Computed values

Co1 Cu1 Pt1 Ti1 (space group P21/m)
functional: PBEsol
remark: doubtful: the cell and its end members may not have kept one structure
energy of mixing from TiPtCu2 and TiPtCo2 in the P21/m structure: 10.99 meV/atom

Ge1 Pd5 Ru1 Si2 (space group Amm2), neutral Si-site vacancy (V_Si), periodic cell with 36 atoms
functional: HSE06
density of states within about 0.4 eV of the Fermi level: 0.361 states/eV per atom

LaZrAs (space group P4/nmm)
functional: PET-MAD-S 1.6 (machine-learned potential)
remark: without LO-TO splitting
top optical phonon: 229 cm⁻¹

Ag1 Ge2 Pd1 Sr1 (space group I-4m2), Pd-site In (In_Pd), 1 of 5 replaced
functional: r²SCAN
density of states within about 0.4 eV of the Fermi level: 0.378 states/eV per atom

Mn1 S4 Y2 (space group Cmc21)
functional: PBEsol
remark: not the ground state; doubtful: the moment doesn't fit the electron count, so bands are partly filled on this k-mesh
density of states within about 0.4 eV of the Fermi level: 0.220 states/eV per atom
spin polarisation near the Fermi level: 81.23 %
largest spin moment on one atom: 4.222 μB

Ba1 Ge4 Rh6 (space group P-6m2), neutral B at an interstitial site (B_i), 33-atom host supercell, chemical potentials taken from the elemental phases
functional: r²SCAN
defect formation energy: 0.80 eV

Ca2CrTaO6 (space group C2/m), neutral Ca vacancy, 40-atom cell
functional: DD-RSH-CAM
remark: not the ground state
net spin moment of the cell: 10 μB
largest spin moment on one atom: 2.607 μB

Ba1 Hf3 N4 (space group P63/mmc), N-site Cl (Cl_N) (3-fold site), 1 of 24 replaced
functional: r²SCAN+SOC
density of states within about 0.4 eV of the Fermi level: 0.268 states/eV per atom